DFT results

Compound	Symmetry	Case	Functional	Result
CSi3	P-6m2, no. 187	+2.25% equibiaxial strain in (0001), other strain components zero	MEAM (force field)	energy relative to the unstrained cell 19.97 meV/atom; mean in-plane stress, positive in tension 9.091 GPa
Hf3NbC4	Cmmm, no. 65	-	HSE06	elastic Debye temperature 616.9 K